Simulation summary

r²SCAN run on SrTiSi3O9 (space group P-6c2, #188) finished: bulk/shear modulus ratio = 2.00, longitudinal sound velocity vL = 7.79 km s⁻¹, speed of sound (transverse waves) = 4.26 km s⁻¹, mean acoustic wave velocity = 4.75 km s⁻¹, T_Debye = 604 K, κ_min = 1.7 W/m·K
r²SCAN run on BaSrF4 (space group P4/mmm) finished: bulk/shear modulus ratio = 2.25, longitudinal sound velocity vL = 4.79 km s⁻¹, speed of sound (transverse waves) = 2.53 km s⁻¹, mean acoustic wave velocity = 2.83 km s⁻¹, T_Debye = 322 K, κ_min = 0.80 W/m·K
r2SCAN+rVV10 run on CuSiF6·4H2O (space group P2_1/c, #14) finished: bulk/shear modulus ratio = 1.75, longitudinal sound velocity vL = 4.63 km s⁻¹, speed of sound (transverse waves) = 2.64 km s⁻¹, mean acoustic wave velocity = 2.93 km s⁻¹, T_Debye = 429 K, κ_min = 1.3 W/m·K
r²SCAN run on ordered RhGa0.5Al0.5 (space group Fm-3m, #225) (remark: metallic, and in good metals electrons carry most of the heat) finished: bulk/shear modulus ratio = 2.20, longitudinal sound velocity vL = 6.07 km s⁻¹, speed of sound (transverse waves) = 3.23 km s⁻¹, mean acoustic wave velocity = 3.61 km s⁻¹, T_Debye = 453 K, κ_min = 1.2 W/m·K
r²SCAN run on SrPdRhO6 (space group P312, #149) finished: bulk/shear modulus ratio = 2.49, longitudinal sound velocity vL = 5.43 km s⁻¹, speed of sound (transverse waves) = 2.77 km s⁻¹, mean acoustic wave velocity = 3.11 km s⁻¹, T_Debye = 386 K, κ_min = 1.1 W/m·K
r²SCAN run on Ca2Rh4AgSb3 (space group P-4m2) (remark: metallic, and in good metals electrons carry most of the heat) finished: bulk/shear modulus ratio = 3.90, longitudinal sound velocity vL = 4.36 km s⁻¹, speed of sound (transverse waves) = 1.91 km s⁻¹, mean acoustic wave velocity = 2.15 km s⁻¹, T_Debye = 234 K, κ_min = 0.61 W/m·K
r²SCAN run on La5ZnSn2 (space group I4/mcm, #140) (remark: metallic, and in good metals electrons carry most of the heat) finished: bulk/shear modulus ratio = 2.52, longitudinal sound velocity vL = 3.09 km s⁻¹, speed of sound (transverse waves) = 1.58 km s⁻¹, mean acoustic wave velocity = 1.77 km s⁻¹, T_Debye = 166 K, κ_min = 0.35 W/m·K
r²SCAN run on Ca2Ir4Ga3Sn (space group P-4m2, #115) (remark: metallic, and in good metals electrons carry most of the heat) finished: bulk/shear modulus ratio = 4.04, longitudinal sound velocity vL = 4.05 km s⁻¹, speed of sound (transverse waves) = 1.75 km s⁻¹, mean acoustic wave velocity = 1.97 km s⁻¹, T_Debye = 220 K, κ_min = 0.59 W/m·K
r2SCAN+rVV10 run on Y4AgTe2Se (space group P2/m, #10) (remark: metallic, and in good metals electrons carry most of the heat) finished: bulk/shear modulus ratio = 2.17, longitudinal sound velocity vL = 4.20 km s⁻¹, speed of sound (transverse waves) = 2.25 km s⁻¹, mean acoustic wave velocity = 2.51 km s⁻¹, T_Debye = 249 K, κ_min = 0.54 W/m·K
r²SCAN run on YbPdSb (space group Pnma) (remark: metallic, and in good metals electrons carry most of the heat) finished: bulk/shear modulus ratio = 2.39, longitudinal sound velocity vL = 3.67 km s⁻¹, speed of sound (transverse waves) = 1.90 km s⁻¹, mean acoustic wave velocity = 2.13 km s⁻¹, T_Debye = 226 K, κ_min = 0.53 W/m·K
r²SCAN run on LaRh2P2 (space group I4/mmm, #139) (remark: metallic, and in good metals electrons carry most of the heat) finished: bulk/shear modulus ratio = 2.21, longitudinal sound velocity vL = 5.71 km s⁻¹, speed of sound (transverse waves) = 3.03 km s⁻¹, mean acoustic wave velocity = 3.39 km s⁻¹, T_Debye = 392 K, κ_min = 0.99 W/m·K
r²SCAN run on ErRuSi (space group Pnma, #62) (remark: metallic, and in good metals electrons carry most of the heat) finished: bulk/shear modulus ratio = 2.44, longitudinal sound velocity vL = 4.90 km s⁻¹, speed of sound (transverse waves) = 2.52 km s⁻¹, mean acoustic wave velocity = 2.82 km s⁻¹, T_Debye = 324 K, κ_min = 0.82 W/m·K